Relaxed structures from a DFT study of W substituting for Co at the coincidence interface of Si-terminated CoSi2(111) with N-terminated WC-type TaN(0001)

They can include metastable forms and reference structures, such as a clean host or a free molecule. Learned potentials proposed many of the starting structures, and made any amorphous part.

A slab (Co34N48Si70Ta36W, net moment 0.7 μB), relaxed in r2SCAN with the first 45 atoms held:
189
Lattice="9.3964 3.255 0 -7.5171 6.51 0 0 0 36.38" pbc="T T F"
Ta 7.834 2.741 13.385
Ta 1.243 6.477 13.397
Ta -1.62 7.061 13.447
Ta -4.402 7.584 13.423
Ta 0.34 1.654 13.502
Ta 5.021 3.206 13.506
Ta 2.19 3.766 13.502
Ta -0.641 4.386 13.514
Ta -3.502 4.877 13.504
Ta 6.88 5.431 13.491
Ta 4.037 5.917 13.502
Ta 3.084 8.672 13.487
N -1.221 1.073 14.719
N 1.466 8.096 14.665
N -2.223 3.815 14.759
N 5.325 4.849 14.752
N -0.349 6.086 14.77
N -5.903 7.038 14.83
N 4.295 7.526 14.759
N -1.121 8.677 14.821
N 3.455 2.626 14.873
N 0.604 3.313 14.901
N 2.375 5.402 14.858
N -3.159 6.54 14.853
Si 0.085 7.573 15.648
Si -4.241 7.507 15.932
Si 1.646 4.193 16.083
Si -0.588 0.895 16.301
Si -2.207 4.074 16.448
Si 5.314 4.475 16.415
Si 3.679 7.435 16.369
Co -2.213 6.383 16.715
Co -6.064 6.495 16.767
Co 6.92 2.899 16.895
Co 3.489 3.047 16.857
Co 1.75 6.306 16.904
Co -0.223 3.015 17.001
Co 5.385 6.49 17.513
Si -0.274 5.268 17.642
Si -4.089 5.486 17.621
Si 1.522 8.485 17.634
Si -2.158 1.924 17.802
Si 5.203 1.877 17.822
Si 1.625 2.029 17.787
Si 3.479 5.184 17.825
W 3.745 4.336 5.457
N 3.428 2.711 6.293
N 5.306 4.879 6.297
N 2.492 5.418 6.29
N 1.555 0.565 6.488
N 6.215 2.192 6.496
N 0.644 3.267 6.512
N -2.232 3.782 6.499
N 8.096 4.341 6.489
N -0.306 5.953 6.484
N -3.155 6.532 6.487
N 4.36 7.553 6.51
N 1.561 8.111 6.477
Ta 0.285 1.631 7.547
Ta -1.577 7.048 7.53
Ta 3.122 8.681 7.541
Ta 0.295 9.21 7.524
Ta 3.117 1.105 7.603
Ta -0.649 4.327 7.552
Ta -3.473 4.885 7.554
Ta 6.847 5.415 7.614
Ta 1.259 6.485 7.592
Ta 5.003 3.242 7.702
Ta 2.163 3.788 7.703
Ta 4.058 5.975 7.706
N 1.552 0.538 9.129
N 6.243 2.166 9.136
N -2.21 3.788 9.141
N 8.125 4.355 9.13
N 2.494 5.413 9.149
N -0.33 5.964 9.121
N -3.162 6.501 9.129
N 1.545 8.129 9.113
N 3.429 2.712 9.151
N 0.61 3.255 9.155
N 5.305 4.876 9.158
N 4.367 7.585 9.153
Ta 7.817 2.715 10.529
Ta 1.232 6.505 10.537
Ta -1.588 7.044 10.541
Ta 0.296 1.628 10.562
Ta 4.998 3.249 10.583
Ta 2.174 3.789 10.586
Ta -0.649 4.338 10.568
Ta -3.466 4.873 10.568
Ta 6.877 5.428 10.574
Ta 4.057 5.961 10.592
Ta -4.405 7.583 10.55
Ta 3.113 8.675 10.55
N 1.551 8.131 11.947
N 1.539 0.534 11.996
N -1.255 1.104 11.985
N 3.439 2.706 12.01
N 0.608 3.265 12.023
N -2.215 3.808 12.024
N 5.313 4.867 12.028
N 2.49 5.402 12
N -0.342 5.97 11.974
N -3.157 6.495 11.987
N 4.35 7.587 12.018
N -1.264 8.671 11.975
Si 7.142 2.968 19.211
Si -6 6.287 19.153
Si -2.168 6.251 19.15
Si 1.558 6.269 19.194
Si -0.305 3.006 19.267
Si 3.429 3.01 19.251
Si 5.277 6.148 19.615
Co -4.084 5.132 19.863
Co 1.532 8.436 19.931
Co 1.576 1.892 20.03
Co 5.277 1.87 20.041
Co -0.325 5.186 19.956
Co 3.376 5.135 20.093
Co 7.211 5.128 20.057
Si -0.299 0.811 20.789
Si 5.301 4.008 20.849
Si -2.177 4.092 20.786
Si 1.505 4.059 20.811
Si -4.098 7.283 20.795
Si -0.33 7.334 20.781
Si 3.384 7.361 20.781
Si 1.547 1.892 22.335
Si 5.306 1.88 22.349
Si -4.095 5.148 22.262
Si -0.335 5.157 22.302
Si 1.543 8.413 22.285
Si 3.412 5.141 22.374
Si 7.18 5.139 22.36
Co -0.335 0.803 23.077
Co -2.225 4.071 23.073
Co 1.529 4.06 23.101
Co 5.295 4.056 23.118
Co -4.093 7.298 23.085
Co -0.316 7.317 23.082
Co 3.423 7.333 23.066
Si -0.351 2.976 23.848
Si -5.978 6.233 23.846
Si -2.205 6.233 23.837
Si 3.413 2.96 23.866
Si 7.186 2.97 23.854
Si 1.55 6.235 23.858
Si 5.298 6.24 23.854
Si -0.338 0.801 25.382
Si -2.23 4.049 25.387
Si 5.303 4.044 25.394
Si 1.53 4.058 25.383
Si -4.096 7.327 25.396
Si -0.317 7.304 25.392
Si 3.429 7.323 25.364
Co -0.34 2.97 26.148
Co -5.974 6.227 26.147
Co -2.212 6.227 26.134
Co 3.409 2.992 26.18
Co 7.183 2.967 26.154
Co 1.573 6.221 26.173
Co 5.284 6.208 26.17
Si 1.535 1.875 26.928
Si 5.298 1.875 26.922
Si -4.083 5.141 26.91
Si -0.339 5.147 26.916
Si 3.425 5.139 26.935
Si 7.189 5.138 26.921
Si 1.542 8.402 26.925
Si -0.351 2.962 28.442
Si 7.192 2.958 28.445
Si -5.974 6.237 28.441
Si -2.214 6.222 28.442
Si 3.405 3.012 28.463
Si 1.589 6.215 28.456
Si 5.267 6.189 28.455
Co 1.565 1.893 29.222
Co 5.239 1.898 29.214
Co -4.079 5.074 29.203
Co -0.286 5.183 29.21
Co 7.151 5.154 29.217
Co 1.542 8.362 29.22
Si -2.148 4.084 29.846
Si -4.105 7.233 29.848
Si -0.341 0.798 29.862
Si 1.433 3.991 29.873
Si 5.403 3.986 29.868
Si -0.396 7.352 29.852
Si 3.427 7.433 29.867
